Calculated properties

r2SCAN gives InZrN₂ (#74) a crystallographic density Dx of 7.729 g/cm3, a mean nearest-neighbour (NN) spacing of 2.318 angstrom, a lattice parameter a of 6.520 angstrom, a unit-cell edge length b of 9.274 angstrom and a c-axis length of 6.654 angstrom.
PET-OMat-S (machine-learned potential) predicts that Hf₄MgC₂As (#187) has an E_f of -0.75 eV per atom.
HSE06 gives PbMn₂Cl₆ (#162) (uniaxially strained by -2% along [0001]) a total magnetic moment per atom of 1.11 μB/atom.
HSE06 predicts that MoCu (#221) (remark: doubtful: it includes the strain energy of another functional's geometry) has a total energy with respect to the Pmma structure of 309.1 meV/atom.